LAK on r²SCAN geometries run on amorphous In-Ga-Zn oxide (In:Ga:Zn = 1:3:6), O atom (bonded to 2 Ga and 1 Zn; 3.93 Å from the defect) at an O vacancy holding one H (charge +1; as H on metal; the missing O was bonded to 1 In, 1 Ga and 2 Zn; nearest metals Zn at 1.9 Å, Zn at 2.0 Å, Ga at 2.4 Å, In at 2.4 Å and Zn at 2.9 Å) (remark: such values missed their lab check; a learned potential made the glass) finished: ¹⁷O NMR quadrupolar coupling parameter C_Q = 4.45 MHz
LAK on r²SCAN geometries run on amorphous indium-gallium oxide (1:5 In:Ga), O atom (bonded to 3 Ga; 3.29 Å from the defect) at an O vacancy (charge +2; the missing O was bonded to 1 In and 2 Ga; nearest metals In at 2.3 Å, Ga at 2.5 Å, Ga at 2.9 Å, Ga at 3.1 Å and Ga at 3.3 Å) (remark: such values missed their lab check; a learned potential made the glass; includes a lasting rearrangement of the glass) finished: ¹⁷O NMR quadrupolar coupling parameter C_Q = 5.02 MHz
HSE06 on r²SCAN geometries run on amorphous indium-gallium oxide (1:2 In:Ga), O atom (bonded to 4 Ga; 3.25 Å from the defect) at an O vacancy holding one H (charge +1; as H on metal; the missing O was bonded to 1 In and 2 Ga; nearest metals Ga at 1.9 Å, In at 2.2 Å, Ga at 2.3 Å, Ga at 3.1 Å and Ga at 3.7 Å) (remark: such values missed their lab check; a learned potential made the glass) finished: ¹⁷O NMR quadrupolar coupling parameter C_Q = 2.87 MHz
DFT (r2SCAN) run on amorphous indium-zinc oxide (1:2 In:Zn), O atom (bonded to 1 In and 3 Zn; 3.18 Å from the defect) (the higher in coupling of 2 such) at an O vacancy holding one H (charge -1; as H on metal; the missing O was bonded to 3 In and 2 Zn; nearest metals In at 1.8 Å, Zn at 2.1 Å, In at 2.3 Å, In at 2.8 Å and Zn at 2.9 Å) (remark: such values missed their lab check; a learned potential made the glass; it may ionize in a larger cell; metals trap two of the electrons, and in HSE06 such forms are almost never as stable as charge +1) finished: ¹⁷O NMR quadrupolar coupling parameter C_Q = 2.15 MHz, quadrupolar asymmetry parameter ηQ = 0.52
DFT (r2SCAN) run on amorphous gallium-zinc oxide (5:1 Ga:Zn), O atom (bonded to 3 Ga; to 2 Ga without the defect; 2.85 Å from the defect) at interstitial H (charge -1; as a hydroxyl; nearest metals Ga at 2.4 Å, Ga at 2.6 Å, Ga at 2.7 Å, Zn at 3.0 Å and Ga at 3.2 Å) (remark: such values missed their lab check; a learned potential made the glass; metals trap two of the electrons) finished: ¹⁷O NMR quadrupolar coupling parameter C_Q = 5.30 MHz, quadrupolar asymmetry parameter ηQ = 0.41
r²SCAN with semicore states run on a-In–Ga–Zn–O with cation ratio In:Ga:Zn = 5:1:6, O atom (bonded to 3 In and 1 Zn at 2.04 to 2.36 Å), defect-free quenched configuration #7 (remark: such values missed their lab check; a learned potential made the glass; the sign means little, as η is near 1) finished: ¹⁷O NMR quadrupolar coupling parameter C_Q = -2.56 MHz
DFT (r2SCAN) run on amorphous Ga-Zn oxide (Ga:Zn = 1:2), O atom (bonded to 1 Ga and 2 Zn; 2.33 Å from the defect) at interstitial H (charge +1; as a hydroxyl; nearest metals Zn at 2.5 Å, Zn at 2.5 Å, Zn at 2.5 Å, Zn at 2.8 Å and Zn at 2.8 Å) (remark: such values missed their lab check; a learned potential made the glass) finished: ¹⁷O NMR quadrupolar coupling parameter C_Q = 4.40 MHz, quadrupolar asymmetry parameter ηQ = 0.58
r²SCAN with semicore states run on amorphous indium-gallium oxide (2:1 In:Ga), O atom (bonded to 2 In and 1 Ga at 1.88 to 2.24 Å), defect-free quenched configuration #6 (remark: such values missed their lab check; a learned potential made the glass) finished: ¹⁷O NMR quadrupolar coupling parameter C_Q = 4.42 MHz
LAK on r²SCAN geometries run on amorphous indium-gallium oxide (3:1 In:Ga), O atom (bonded to 4 In at 2.14 to 2.31 Å), defect-free quenched configuration #6 (remark: such values missed their lab check; a learned potential made the glass) finished: ¹⁷O NMR quadrupolar coupling parameter C_Q = -2.90 MHz
HSE06 on r²SCAN geometries run on amorphous In-Ga-Zn oxide (In:Ga:Zn = 3:1:1), O atom (neighbours Ga at 2.04 Å (which has 5 O), In at 2.14 Å (5 O), Zn at 2.18 Å (4 O), In at 2.29 Å (6 O); 2.96 Å from the defect) at an O vacancy (charge +2; the missing O was bonded to 4 In; nearest metals In at 2.2 Å, In at 2.6 Å, In at 2.7 Å, In at 3.1 Å and In at 3.6 Å) (remark: such values missed their lab check; a learned potential made the glass) finished: ¹⁷O NMR quadrupolar coupling parameter C_Q = -3.03 MHz, quadrupolar asymmetry parameter ηQ = 0.81
r²SCAN with semicore states run on amorphous gallium-zinc oxide (2:1 Ga:Zn), O atom (bonded to 2 Ga and 1 Zn at 1.81 to 2.01 Å), defect-free quenched configuration #3 (remark: such values missed their lab check; a learned potential made the glass) finished: ¹⁷O NMR quadrupolar coupling parameter C_Q = 5.57 MHz
DFT (r2SCAN) run on a-In–Ga–Zn–O with cation ratio In:Ga:Zn = 2:1:1, O atom (bonded to 2 In and 1 Zn; 3.46 Å from the defect) at an O vacancy with one H 2.1 Å away (charge -1; as H on metal; the missing O was bonded to 2 In and 1 Ga; the metals nearest to the vacant site are Ga at 1.5 Å, In at 1.7 Å, In at 2.3 Å, Ga at 3.8 Å and In at 3.9 Å) (remark: such values missed their lab check; a learned potential made the glass; metals trap two of the electrons, and in HSE06 such forms are almost never as stable as charge +1; the sign means little, as η is near 1) finished: ¹⁷O NMR quadrupolar coupling parameter C_Q = -3.86 MHz, quadrupolar asymmetry parameter ηQ = 0.92
LAK on r²SCAN geometries run on amorphous indium-zinc oxide (2:1 In:Zn), O atom (bonded to 4 In; 3.48 Å from the defect) at interstitial H (charge +1; as a hydroxyl; nearest metals Zn at 2.4 Å, Zn at 2.6 Å, In at 2.7 Å, In at 2.9 Å and In at 2.9 Å) (remark: such values missed their lab check; a learned potential made the glass) finished: ¹⁷O NMR quadrupolar coupling parameter C_Q = 1.98 MHz
LAK on r²SCAN geometries run on a-In–Ga–Zn–O with cation ratio In:Ga:Zn = 3:2:1, O atom (bonded to 2 In, 1 Ga and 1 Zn at 1.98 to 2.16 Å), defect-free quenched configuration #6 (remark: such values missed their lab check; a learned potential made the glass; the sign means little, as η is near 1) finished: ¹⁷O NMR quadrupolar coupling parameter C_Q = 1.67 MHz
HSE06 on r²SCAN geometries run on a-In–Ga–Zn–O with cation ratio In:Ga:Zn = 2:1:3, O atom (bonded to 2 In, 1 Ga and 1 Zn; 2.99 Å from the defect) at an O vacancy holding one H (charge +1; as H on metal; the missing O was bonded to 1 Ga and 2 Zn; nearest metals Ga at 1.8 Å, Zn at 1.9 Å, Zn at 2.1 Å, Zn at 2.9 Å and Ga at 3.3 Å) (remark: such values missed their lab check; a learned potential made the glass) finished: ¹⁷O NMR quadrupolar coupling parameter C_Q = 3.75 MHz
HSE06 on r²SCAN geometries run on a-In–Ga–Zn–O with cation ratio In:Ga:Zn = 1:3:2, O atom (bonded to 1 In, 1 Ga and 2 Zn; 3.32 Å from the defect) at an O vacancy holding one H (charge +1; as H on metal; the missing O was bonded to 2 Ga and 1 Zn; nearest metals Ga at 1.8 Å, Ga at 1.9 Å, Zn at 2.2 Å, Ga at 2.9 Å and Zn at 3.4 Å) (remark: such values missed their lab check; a learned potential made the glass) finished: ¹⁷O NMR quadrupolar coupling parameter C_Q = 3.73 MHz
HSE06 on r²SCAN geometries run on amorphous indium-zinc oxide (1:3 In:Zn), O atom (bonded to 1 In and 3 Zn; to 2 In and 2 Zn without the defect; 2.64 Å from the defect) at an O vacancy (charge 0; the missing O was bonded to 4 Zn; nearest metals Zn at 1.2 Å, Zn at 1.5 Å, Zn at 2.6 Å, Zn at 3.0 Å and Zn at 3.0 Å) (remark: such values missed their lab check; a learned potential made the glass; it may ionize in a larger cell; includes a lasting rearrangement of the glass) finished: ¹⁷O NMR quadrupolar coupling parameter C_Q = -2.19 MHz
LAK on r²SCAN geometries run on a-In–Ga–Zn–O with cation ratio In:Ga:Zn = 10:1:1, O atom (bonded to 2 In and 1 Zn at 1.86 to 2.13 Å), defect-free quenched configuration #7 (remark: such values missed their lab check; a learned potential made the glass) finished: ¹⁷O NMR quadrupolar coupling parameter C_Q = 3.10 MHz
LAK on r²SCAN geometries run on amorphous In-Ga-Zn oxide (In:Ga:Zn = 1:2:1), O atom (bonded to 2 Ga and 1 Zn; 2.66 Å from the defect) at an O vacancy holding two H (charge +2; as one H on metal and a hydroxyl; the missing O was bonded to 2 In, 1 Ga and 1 Zn; nearest metals Zn at 2.0 Å, In at 2.2 Å, In at 2.3 Å, Ga at 2.5 Å and In at 3.4 Å) (remark: such values missed their lab check; a learned potential made the glass) finished: ¹⁷O NMR quadrupolar coupling parameter C_Q = 4.27 MHz
DFT (r2SCAN) run on a-In–Ga–Zn–O with cation ratio In:Ga:Zn = 1:4:1, O atom (bonded to 1 In, 2 Ga and 1 Zn; 3.20 Å from the defect) at interstitial H (charge -1; as a hydroxyl; nearest metals Ga at 2.5 Å, Ga at 2.6 Å, In at 2.8 Å, Ga at 2.8 Å and Ga at 3.6 Å) (remark: such values missed their lab check; a learned potential made the glass; metals trap two of the electrons, and in HSE06 such forms are almost never as stable as charge +1) finished: ¹⁷O NMR quadrupolar coupling parameter C_Q = -2.01 MHz, quadrupolar asymmetry parameter ηQ = 0.84
LAK on r²SCAN geometries run on a-In–Ga–Zn–O with cation ratio In:Ga:Zn = 1:1:4, O atom (bonded to 2 In and 2 Zn at 1.92 to 2.20 Å), defect-free quenched configuration #6 (remark: such values missed their lab check; a learned potential made the glass) finished: ¹⁷O NMR quadrupolar coupling parameter C_Q = 1.13 MHz
HSE06 on r²SCAN geometries run on amorphous In-Ga-Zn oxide (In:Ga:Zn = 4:1:1), O atom (bonded to 2 In and 2 Ga; 2.88 Å from the defect) at interstitial H (charge -1; as a hydroxyl; nearest metals Zn at 2.4 Å, In at 2.7 Å, In at 3.1 Å, Ga at 3.1 Å and Ga at 3.2 Å) (remark: such values missed their lab check; a learned potential made the glass; it may ionize in a larger cell; metals trap two of the electrons, and in HSE06 such forms are almost never as stable as charge +1; includes a lasting rearrangement of the glass) finished: ¹⁷O NMR quadrupolar coupling parameter C_Q = -3.61 MHz
DFT (r2SCAN) run on amorphous Ga-Zn oxide (Ga:Zn = 1:5), O atom (bonded to 4 Zn; 3.37 Å from the defect) at an O vacancy (charge +2; the missing O was bonded to 4 Zn; nearest metals Zn at 2.3 Å, Zn at 2.4 Å, Zn at 2.6 Å, Zn at 3.3 Å and Zn at 3.4 Å) (remark: such values missed their lab check; a learned potential made the glass; the sign means little, as η is near 1) finished: ¹⁷O NMR quadrupolar coupling parameter C_Q = 3.45 MHz, quadrupolar asymmetry parameter ηQ = 0.98
LAK on r²SCAN geometries run on amorphous In-Ga-Zn oxide (In:Ga:Zn = 2:1:2), O atom (bonded to 1 In and 3 Zn at 1.97 to 2.14 Å), defect-free, quenched sample 6 (remark: such values missed their lab check; a learned potential made the glass; the sign means little, as η is near 1) finished: ¹⁷O NMR quadrupolar coupling parameter C_Q = -1.57 MHz